Compound & Symmetry & System & Theory & Remark & Result \\
\hline
Hf2Co6B & Fm-3m & - & SCAN & - & density of states within about 0.2 eV of the Fermi level 0.270 states/eV per atom; spin polarisation near the Fermi level -87.13 %; largest spin moment on one atom 0.676 μB \\
rhombohedral silver indium selenide Ag3InSe2 & R32, No. 155 & - & r²SCAN-L & doubtful: it includes the strain energy of another functional's geometry & formation energy -0.1 eV per atom \\
ZrCu4Zn & F-43m & - & HSE06 & - & density of states within about 0.2 eV of the Fermi level 0.185 states/eV per atom; shear modulus (Hill average) 60.74 GPa; Young's modulus (Hill average) 157.5 GPa; elastic constant C11 190.3 GPa; elastic constant C12 98.45 GPa; elastic constant C44 73.26 GPa \\
orthorhombic intermetallic AgZn5 & Cmmm, No. 65 & ε_[010] = -2.25%, uniaxial & PBEsol & - & volume 14 Å³ per atom \\
hexagonal manganese molybdenum phosphide MnMoP2 & P6_3/mmc, No. 194 & - & r2SCAN & doubtful & bulk modulus 150 GPa \\
trigonal strontium zinc telluride SrZn2Te3 & P-3m1, No. 164 & - & PBEsol & - & density of states within about 0.2 eV of the Fermi level 0.252 states/eV per atom; shear modulus (Hill average) 20.61 GPa; Young's modulus (Hill average) 54.50 GPa; elastic constant C11 72.67 GPa; elastic constant C12 40.95 GPa; elastic constant C13 35.55 GPa \\
SiGe & P-6m2 & - & PBEsol & - & density 3.937 g/cm³; mean distance to the nearest neighbour 2.379 Å; lattice constant a 3.902 Å; lattice constant c 6.443 Å; mean distance from the Si site to its 4 nearest neighbours 2.386 Å \\
TaCoCu4 & F-43m & - & MACE-MPA-0 (machine-learned potential) & - & longitudinal speed of sound in a polycrystal 5.194 km/s; transverse speed of sound in a polycrystal 2.673 km/s; elastic Debye temperature 386.1 K \\
W2N3I3 & Pm & - & LDA+U & - & computed band gap 0.0 eV \\
tetragonal lanthanum copper sulfide La2Cu2S5 & P4_2/m, No. 84 & - & BEEF-vdW & - & formation energy -1.3 eV per atom \\
tetragonal ordered Ga0.8Al0.2P & I-4m2, No. 119 & - & PET-OMat-S (machine-learned potential) & without LO-TO splitting & highest zone-center phonon frequency 449 cm⁻¹ \\
rhombohedral scandium silver vanadium telluride Sc3Ag3VTe8 & R-3m, No. 166 & external pressure of 1.5 GPa & PBEsol+DMFT & - & largest lasting moment of a d shell in the paramagnet 2.242 μB; largest instantaneous moment of a d shell 2.638 μB \\
rhombohedral palladium selenide Pd2Se3 & R-3m, No. 166 & - & r²SCAN+rVV10 & - & bulk modulus 81 GPa \\
orthorhombic CS2 & Pbcn, No. 60 & external pressure of 0.5 GPa & optB88-vdW & - & volume 24 Å³ per atom \\
trigonal intermetallic CoNiAg & P3m1, No. 156 & - & SevenNet-0 (machine-learned potential) & - & shear modulus (Hill average) 44.46 GPa; Young's modulus (Hill average) 120.4 GPa; elastic constant C11 226.7 GPa; elastic constant C12 126.2 GPa; elastic constant C13 76.96 GPa; elastic constant C33 230.1 GPa \\
tetragonal iron platinum germanide Fe6PtGe & P4/mmm, No. 123 & - & LDA & doubtful: it includes the strain energy of another functional's geometry & formation energy -0.1 eV per atom \\
rhombohedral Sc8AsP3Se4 & R-3m, No. 166 & - & HISS & - & density of states within about 0.4 eV of the Fermi level 0.300 states/eV per atom \\
orthorhombic titanium tantalum vanadium germanide Ti2TaVGe2 & Immm, No. 71 & - & HSE06 & - & density of states within about 0.2 eV of the Fermi level 0.367 states/eV per atom \\
MgAu2SiS2TeSe & Cc & - & WC & doubtful: it includes the strain energy of another functional's geometry & formation energy -0.2 eV per atom \\
triclinic C26H12S8 & P-1, No. 2 & - & HSE06+D3(BJ) & doubtful: the cell may not be fully relaxed & computed band gap 2.1 eV \\
rhombohedral rubidium indium bismuth bromide Rb2InBiBr6 & R3, No. 146 & - & LDA & - & volume 37 Å³ per atom \\
rhombohedral In4BAs4Sb & R3m, No. 160 & - & PET-MAD-S 1.6 (machine-learned potential) & - & bulk modulus 56 GPa \\
hexagonal chromium aluminum nitride Cr3AlN2 & P6_3/mmc, No. 194 & - & r2SCAN & - & density 5.408 g/cm³; mean distance to the nearest neighbour 2.127 Å; lattice constant a 2.899 Å; lattice constant c 17.80 Å; mean distance from the Cr site to its first shell of neighbours 2.042 Å \\
cubic beryllium zinc selenide BeZn3Se4 & P-43m, No. 215 & - & HSE06 & - & volume 22 Å³ per atom \\